The reaction O-H* + Mo(NtBu)2(NMe2)2 → O-Mo(NtBu)2(NMe2)* + HNMe2 (Mo(NtBu)2(NMe2)2 = bis(tert-butylimido)bis(dimethylamido)molybdenum) on amorphous WO3 with 4.1 OH/nm² (model of the native oxide on W) (1.46 nm² surface unit cell, gas-phase pressure of 10 Pa) was studied in transition-state theory on r²SCAN+rVV10 (remark: this method missed its lab check on sticking probabilities; a structure isn't fully relaxed; an upper limit; no saddle was found; one patch of a glass that a learned potential made; other bonds change too; the product isn't quite the equation's), where its log10 of the site-normalized net reaction rate in s⁻¹ at 150 °C, with competing channels neglected equals 4.2, its log10 of the site-normalized net reaction rate in s⁻¹ at 250 °C, with competing channels neglected equals 4.1, its log10 of the site-normalized net reaction rate in s⁻¹ at 350 °C, with competing channels neglected equals 4.1 and its log10 of the site-normalized net reaction rate in s⁻¹ at 450 °C, with competing channels neglected equals 4.0.
the CHCHCHCHCHCO* + O* → CCHCHCHCHCO* + OH* step on the (111) surface of Rh was studied in RPBE//rev-vdW-DF2, where its E_act vs. separately adsorbed reactants equals 1.41 eV.